We ran PBEsol on HSE06 geometries on Sb on Ga's site in InGaZnO4 [P2/m] (Ga and Zn ordered in rows, charge +1, spin 1/2, about Cs symmetry) (remark: this charge is never the stable one) and found that its integrated spin density summed over all Ga sites is 0.05 electrons, its integrated spin density summed over all In sites is 0.03 electrons, its integrated spin density summed over all O sites is 0.65 electrons, its integrated spin density summed over all Sb sites is 0.23 electrons and its integrated spin density summed over all Zn sites is 0.05 electrons.

We ran DD-PBE0 on HSE06 geometries on a Va_Ga center in monoclinic Ga2O3 (q = +2, S = 3/2, 4-fold coordinated Ga site with a mean O–Ga distance of 1.84 Å, approximate C1 symmetry) (remark: a lower, rearranged state exists; the state is in doubt; the ground state is unsure) and found that its integrated spin density summed over all Ga sites is -0.05 electrons and its integrated spin density summed over all O sites is 3.05 electrons.

We ran HSE06 on a N_i center in alpha-GaN (charge state 0, total spin 1/2, point group approx. Cs) and found that its integrated spin density summed over all Ga sites is 0.07 electrons and its integrated spin density summed over all N sites is 0.93 electrons.